DFT results

PBE0-D3(BJ) predicts that the gas-phase reaction Mo(CO)5(NMe3) → Mo(CO)5 + NMe3 has a Mo-N internuclear distance to the outgoing ligand in the undissociated reactant of 2.397 Å, a total WMBO to the leaving ligand of 0.24, a relaxed force constant of the breaking bond of 91 N/m, a sum of Bader atomic charges over the leaving ligand in the reactant of 0.09 e and a De (frozen fragment geometries) of 143 kJ mol⁻¹. PBE0-D3(BJ) gives the gas-phase reaction MoCl5(NHMe) → MoCl5 + NHMe a Mo-N internuclear distance to the outgoing ligand in the undissociated reactant of 1.932 Å, a total WMBO to the leaving ligand of 1.15, a relaxed force constant of the breaking bond of 299 N/m, a sum of Bader atomic charges over the leaving ligand in the reactant of -0.11 e and a De (frozen fragment geometries) of 242 kJ mol⁻¹. PBE0-D3(BJ) gives the gas-phase reaction MoF5(NEt2) → MoF5 + NEt2 a Mo-N internuclear distance to the outgoing ligand in the undissociated reactant of 1.906 Å, a total WMBO to the leaving ligand of 1.15, a relaxed force constant of the breaking bond of 390 N/m, a sum of Bader atomic charges over the leaving ligand in the reactant of -0.07 e and a De (frozen fragment geometries) of 321 kJ mol⁻¹.